DFT results

Calculations on Zr2Co3Zn (R-3m) with r2SCAN meta-GGA yield a number of 4d electrons per zirconium atom in filled states of 3.3, a mean energy of the filled zirconium 4d states measured from the Fermi level of -2.21 eV, a number of 3d electrons per cobalt atom in filled states of 7.7, a mean energy of the filled cobalt 3d states measured from the Fermi level of -2.67 eV, a number of 3d electrons per zinc atom in filled states of 9.9 and a mean energy of the filled zinc 3d states measured from the Fermi level of -7.43 eV.
With r2SCAN meta-GGA, we obtain for Sn2Pd2Sc (Pmmn) a number of 3d electrons per scandium atom in filled states of 1.7, a mean energy of the filled scandium 3d states measured from the Fermi level of -2.49 eV, a number of 4d electrons per palladium atom in filled states of 9.3, a mean energy of the filled palladium 4d states measured from the Fermi level of -3.78 eV, a number of 5s electrons per tin atom in filled states of 1.4 and a mean energy of the filled tin 5s states measured from the Fermi level of -7.76 eV.
Calculations on C20H15Br2NO (P-1) with r2SCAN+rVV10 yield a number of 2p electrons per nitrogen atom in filled states of 3.7, a nitrogen 2p band centre (filled states only, valence band top at zero) of -6.13 eV, a number of 4p electrons per bromine atom in filled states of 5.0 and a bromine 4p band centre (filled states only, valence band top at zero) of -2.68 eV.
Calculations on TiLaTlO4 (P4/nmm) with r2SCAN+rVV10 yield a number of 4f electrons per lanthanum atom in filled states of 0.2, a lanthanum 4f band centre (filled states only, valence band top at zero) of -1.45 eV, a number of 3d electrons per titanium atom in filled states of 2.0, a titanium 3d band centre (filled states only, valence band top at zero) of -3.29 eV, a number of 2p electrons per oxygen atom in filled states of 4.8 and an oxygen 2p band centre (filled states only, valence band top at zero) of -2.16 eV.
Calculations on Nd5Ge3C (P63/mcm) with r2SCAN meta-GGA yield a number of 5d electrons per neodymium atom in filled states of 2.0, a number of 4s electrons per germanium atom in filled states of 1.4, a mean energy of the filled germanium 4s states measured from the Fermi level of -7.64 eV, a number of 4p electrons per germanium atom in filled states of 3.1, a mean energy of the filled germanium 4p states measured from the Fermi level of -1.40 eV and a number of 2p electrons per carbon atom in filled states of 3.1.
Calculations on Cu2Pd3Ca (P6/mmm) with r2SCAN meta-GGA yield a number of 4d electrons per palladium atom in filled states of 9.5, a mean energy of the filled palladium 4d states measured from the Fermi level of -2.69 eV, a number of 3d electrons per copper atom in filled states of 9.8 and a mean energy of the filled copper 3d states measured from the Fermi level of -2.33 eV.
Calculations on Cu3Ir2Sc4 (P-3m1) with r2SCAN meta-GGA yield a number of 3d electrons per scandium atom in filled states of 1.9, a mean energy of the filled scandium 3d states measured from the Fermi level of -2.54 eV, a number of 5d electrons per iridium atom in filled states of 8.2, a mean energy of the filled iridium 5d states measured from the Fermi level of -3.05 eV, a number of 3d electrons per copper atom in filled states of 9.7 and a mean energy of the filled copper 3d states measured from the Fermi level of -3.19 eV.
With r2SCAN+U, we obtain for FeMg14CaO16 (P4/mmm) a number of 3d electrons per iron atom in filled states of 6.2, an iron 3d band centre (filled states only, valence band top at zero) of -3.39 eV, a number of 2p electrons per oxygen atom in filled states of 5.5 and an oxygen 2p band centre (filled states only, valence band top at zero) of -3.72 eV.
With r2SCAN meta-GGA, we obtain for CoAuSe2 (P21/m) a number of 3d electrons per cobalt atom in filled states of 7.7, a mean energy of the filled cobalt 3d states measured from the Fermi level of -2.12 eV, a number of 5d electrons per gold atom in filled states of 9.6, a mean energy of the filled gold 5d states measured from the Fermi level of -3.75 eV, a number of 4p electrons per selenium atom in filled states of 4.5 and a mean energy of the filled selenium 4p states measured from the Fermi level of -4.15 eV.
With r2SCAN meta-GGA, we obtain for Ba2PN3 (P-1) a number of 5p electrons per barium atom in filled states of 5.9, a barium 5p band centre (filled states only, valence band top at zero) of -12.28 eV, a number of 3p electrons per phosphorus atom in filled states of 1.3, a phosphorus 3p band centre (filled states only, valence band top at zero) of -4.87 eV, a number of 2p electrons per nitrogen atom in filled states of 4.5 and a nitrogen 2p band centre (filled states only, valence band top at zero) of -2.27 eV.
Calculations on In11Mg (P4/mmm) with r2SCAN meta-GGA yield a number of 5s electrons per indium atom in filled states of 1.3, a mean energy of the filled indium 5s states measured from the Fermi level of -4.60 eV, a number of 5p electrons per indium atom in filled states of 1.8 and a mean energy of the filled indium 5p states measured from the Fermi level of -3.50 eV.
With r2SCAN meta-GGA, we obtain for TlAgCa (P-6m2) a number of 4d electrons per silver atom in filled states of 9.9, a mean energy of the filled silver 4d states measured from the Fermi level of -4.76 eV, a number of 6s electrons per thallium atom in filled states of 1.6, a mean energy of the filled thallium 6s states measured from the Fermi level of -6.71 eV, a number of 6p electrons per thallium atom in filled states of 2.9 and a mean energy of the filled thallium 6p states measured from the Fermi level of -1.68 eV.
Calculations on natisite-type TiLi2GeO5 with r2SCAN meta-GGA yield a number of 2p electrons per oxygen atom in filled states of 5.0 and an oxygen 2p band centre (filled states only, valence band top at zero) of -2.09 eV.
With r2SCAN+rVV10, we obtain for Ga2TlCsBr8 (R-3) a number of 5p electrons per cesium atom in filled states of 6.0, a cesium 5p band centre (filled states only, valence band top at zero) of -6.58 eV, a number of 6s electrons per thallium atom in filled states of 2.0, a thallium 6s band centre (filled states only, valence band top at zero) of -3.09 eV, a number of 6p electrons per thallium atom in filled states of 0.7 and a number of 4s electrons per gallium atom in filled states of 0.9.
With r2SCAN+rVV10, we obtain for Ti4CoTe8 (C2/m) a number of 3d electrons per cobalt atom in filled states of 7.8, a mean energy of the filled cobalt 3d states measured from the Fermi level of -2.14 eV, a number of 3d electrons per titanium atom in filled states of 2.9, a mean energy of the filled titanium 3d states measured from the Fermi level of -2.42 eV, a number of 5s electrons per tellurium atom in filled states of 1.8 and a mean energy of the filled tellurium 5s states measured from the Fermi level of -11.62 eV.
Calculations on Ba4Ir2O9 (P-3m1) with r2SCAN meta-GGA yield a number of 5p electrons per barium atom in filled states of 5.9, a mean energy of the filled barium 5p states measured from the Fermi level of -12.23 eV, a number of 5d electrons per iridium atom in filled states of 6.3, a mean energy of the filled iridium 5d states measured from the Fermi level of -4.68 eV, a number of 2p electrons per oxygen atom in filled states of 5.0 and a mean energy of the filled oxygen 2p states measured from the Fermi level of -3.55 eV.